Simulation summary

* tetragonal KLaZr2O6 (space group P4/mmm): PBE0@PBE theoretical direct band gap 5.842 eV
* Mg2H2O3, sheet, +3% biaxial strain in its plane: HSE06@PBE theoretical direct band gap 4.274 eV
* hcp tantalum metal (space group P63/mmc): TPSS DOS within ~0.2 eV of E_F 1.288 states/eV per atom, Fermi-surface average of v_F 4.660 10⁵ m/s
* MgCdZnO3 (space group P3m1), -3% biaxial strain in the (0001) plane: PBEsol conduction-band effective mass 0.21 m_0